The O self-interstitial in cubic Y2O3 (net spin 1 μB at charge +1 and 0 μB at charge 0) was studied in DD-r²SCAN, where its (0/1+) donor level above the valence band equals 1.43 eV and its (0/1+) donor level below the conduction band equals 5.39 eV.
Within r2SCAN, a Ru-on-Ti substitution in tetragonal SrTiO3 (net spin 1 μB at charge -1 and 0 μB at charge -2) (remark: depends on the cell's size; may include a distortion of the host itself; this method missed its lab check) is found to have a (2-/1-) double acceptor level above the valence band of 1.92 eV and a (2-/1-) double acceptor level below the conduction band of 0.38 eV.
Within DD-r²SCAN, the Sn-H pair (Sn_Hf–H_i) in monoclinic HfO2 (net spin 1 μB at charge 0 and 0 μB at charge -1, in a metastable form at charge 0) (remark: one charge is never the lowest (negative U); it has rearranged away from the named sites) is found to have a (1-/0) acceptor level above the valence band of 3.15 eV and a (1-/0) acceptor level below the conduction band of 3.43 eV.
Within HISS, Ga on Al's site next to a vacancy of Al in wurtzite AlN (P63mc) (net spin 2 μB at charge +1 and 3 μB at charge 0) (remark: may be a broken-symmetry spin state; this method missed its lab check) is found to have a (0/1+) donor level above the valence band of 1.68 eV and a (0/1+) donor level below the conduction band of 4.94 eV.
A Si-on-P substitution in ordered In0.25Al0.75P (#215) (an ordered alloy) was studied in DD-RSH-CAM (remark: this method missed its lab check), where its (0/1+) donor level above the valence band equals 0.31 eV, its (0/1+) donor level below the conduction band equals 2.24 eV, its (1-/0) acceptor level above the valence band equals 0.80 eV and its (1-/0) acceptor level below the conduction band equals 1.75 eV.
Within r²SCAN with HSE06 band edges, Ag in an interstitial position in ordered Hf0.5Zr0.5O2 (#4) (an ordered alloy) (remark: a lower state may be missing; less sure for a partly filled d or f shell; the carriers may be the host's own; the host's gap may be too narrow; the guest may have taken a host atom's site) is found to have a (1-/1+) transition level above the valence band of 4.22 eV and a (1-/1+) transition level below the conduction band of 1.49 eV.
Within HSE06, the Cd-Cd pair (Cd_Ga–Cd_Ga) in cubic GaP (in its lowest form at each charge) (remark: the pair may not be bound; not checked against measurements) is found to have a (2-/1-) double acceptor level above the valence band of 0.60 eV, a shift per unit pressure of the (-1/-2) defect level measured from the valence band edge, ET − EV of 5 meV/GPa and a pressure coefficient of the energy separation from the (-1/-2) level up to the CBM of -25 meV/GPa.
A Fe-on-Nb substitution in B-Nb2O5 was studied in r²SCAN with HSE06 band edges (remark: less sure for a partly filled d or f shell; the host's gap is unsure; this method missed its lab check), where its (3+/6+) transition level above the valence band equals 0.99 eV, its (3+/6+) transition level below the conduction band equals 3.07 eV, its (3-/2-) triple acceptor level above the valence band equals 3.57 eV and its (3-/2-) triple acceptor level below the conduction band equals 0.49 eV.
Within HSE06, the Mg-P pair (Mg_Si–P_Si) in alpha-quartz SiO2 (#154) (net spin 1 μB at charge -2 and 0 μB at charge -3) (remark: one charge is never the lowest (negative U); the pair isn't bound at some charges; an unsure charge correction) is found to have a (3-/2-) triple acceptor level above the valence band of 6.60 eV and a (3-/2-) triple acceptor level below the conduction band of 1.22 eV.
A Mn-on-B substitution in zincblende BP (#216) was studied in G0W0 from r²SCAN + r²SCAN relaxation energies (remark: less sure for a partly filled d or f shell; a charge may not be stable; not converged with the cell's size; not checked against measurements), where its (1-/0) acceptor level above the valence band equals 2.02 eV.
Within G0W0 from r²SCAN + r²SCAN relaxation energies, Au on Ga's site in luzonite Ga3AlAs4 (P-43m) (an ordered alloy) (remark: spin-orbit coupling matters here, and is left out; less sure for a partly filled d or f shell; not converged with the cell's size; not checked against measurements) is found to have a (2-/1-) double acceptor level above the valence band of 0.89 eV.
Within r²SCAN+rVV10 with HSE06 band edges, Co in an interstitial position in 2H-MoSe2 (#194) (remark: a lower state may be missing; less sure for a partly filled d or f shell; a charge may not be stable) is found to have a (0/1+) donor level above the valence band of 0.76 eV, a (0/1+) donor level below the conduction band of 0.63 eV, a (1-/0) acceptor level above the valence band of 0.89 eV and a (1-/0) acceptor level below the conduction band of 0.50 eV.
A Pd-on-Al substitution in ordered In0.25Al0.75As (#215) (an ordered alloy) was studied in DD-RSH-CAM (remark: less sure for a partly filled d or f shell), where its (0/1+) donor level above the valence band equals 0.47 eV, its (0/1+) donor level below the conduction band equals 1.79 eV, its (1-/0) acceptor level above the valence band equals 0.84 eV, its (1-/0) acceptor level below the conduction band equals 1.42 eV, its (2-/1-) double acceptor level above the valence band equals 1.57 eV and its (2-/1-) double acceptor level below the conduction band equals 0.69 eV.
Within r2SCAN, the Hf-H pair (Hf_Al–H_i) in alpha-Al2O3 (#167) (net spin 0 μB at charge +2 and 1 μB at charge +1, in a metastable form at charge +1) (remark: one charge is never the lowest (negative U); the pair isn't bound at some charges; this method missed its lab check) is found to have a (1+/2+) double donor level above the valence band of 5.89 eV and a (1+/2+) double donor level below the conduction band of 1.26 eV.
Within HSEsol, the La-H pair (La_Hf–H_i) in hafnon (HfSiO4) (in its lowest form at each charge) (remark: not checked against measurements) is found to have a (0/1+) donor level above the valence band of 0.25 eV, a shift per unit pressure of the (+1/0) defect level measured from the valence band edge, ET − EV of 3 meV/GPa and a pressure coefficient of the energy separation from the (+1/0) level up to the CBM of 20 meV/GPa.
Within HSE06 + a hydrogenic model with r²SCAN's band mass, a Br-on-S substitution in zincblende ZnS (remark: the host's gap may be too narrow; this method missed its lab check) is found to have a (0/1+) donor level above the valence band of 3.34 eV and a (0/1+) donor level below the conduction band of 0.04 eV.